Simulation summary

With DFT (PBE), we obtain for hexagonal ordered W₀.₂₅Mo₀.₇₅N (No. 187) a DOS within ~0.4 eV of E_F of 0.426 states/eV per atom.
Calculations on Mg2GeSnN4 (Pc) with PET-MAD-S 1.6 (machine-learned potential) yield an average volume per atom of 12.9 A^3/atom.
With DFT (PBE), we obtain for hexagonal CuRu₃ (No. 187) a lowest zone-centre optic mode frequency (negative when imaginary) of 99.02 cm-1.
Calculations on a (112̄0)-oriented surface of hexagonal Al₄TiLa (No. 191) (slab thickness = 8.9 Å) with DFT (PBEsol) yield a DOS within ~0.2 eV of E_F of 0.656 states/eV per atom.
With DFT (r2SCAN), we obtain for an aluminum-on-silicon substitution (Al(Si)) (site 2 of 2) in trigonal Si₃As₄ (No. 159) (substitution level 1/12) a substitutional energy of -0.76 eV.
Calculations on monoclinic Pt₂NbTaSSe₇ (No. 6) with PBE+D3(BJ) yield a DOS within ~0.4 eV of E_F of 0.391 states/eV per atom.
Calculations on the (100) surface of GaSb (I-4m2) (10.9 Å film) with DFT (r2SCAN) yield a DOS within ~0.2 eV of E_F of 0.333 states/eV per atom.
Calculations on a (112̄0)-oriented surface of rhombohedral NbSiC₂ (No. 160) (slab thickness = 8.0 Å) with DFT (PBE) yield a DOS within ~0.2 eV of E_F of 0.282 states/eV per atom.
With DFT (r2SCAN), we obtain for a titanium-on-yttrium substitution (Ti(Y)) in rhombohedral AlYO₃ (No. 155) (12.5% Ti substitution) an a of 5.299 Å, a cell parameter along the c axis of 13.73 Å, a mean dopant–neighbour distance over the 6 closest atoms of 2.077 Å and a relative change in mean atomic volume of -2.057 %.
With MACE-MPA-0+D3(BJ) (machine-learned potential), we obtain for monoclinic Hf₃S₄Se₂ (No. 8) (remark: without LO-TO splitting) a highest phonon wavenumber at q = 0 (without LO–TO splitting) of 320 cm-1.
With DFT (PBEsol), we obtain for a (100)-oriented surface of orthorhombic CoFe₃ (No. 51) (slab thickness = 4.0 Å) a vacuum work function of 4.83 eV.
With hybrid DFT (HSE06), we obtain for a (100)-oriented surface of marcasite-type RuAs₂ (No. 58) (slab thickness = 13.6 Å) (remark: doubtful: the step to a band edge, which was taken from another method's bands, may not hold here) a vacuum work function of 4.91 eV.
With MACE-MPA-0 (machine-learned potential), we obtain for orthorhombic ordered NiSi₀.₅Ge₀.₅ (No. 26) an average volume per atom of 12.9 A^3/atom.
Calculations on the (010) surface of Pt2Mo-type VNi2 (Immm) (3.6 Å film) with DFT (PBE) yield a vacuum work function of 4.66 eV.
With LAK, we obtain for a 2D sheet of InSbSe₃ (remark: doubtful: it includes the strain energy of another functional's geometry) an E_form of -0.41 eV atom⁻¹.
With PET-OMAD-S (machine-learned potential), we obtain for a neutral aluminum vacancy (V(Al)) (6-fold site) in trigonal Al₃Pt₂ (No. 164) (supercell of 30 atoms, under aluminum-rich conditions) an energy of formation of 2.26 eV.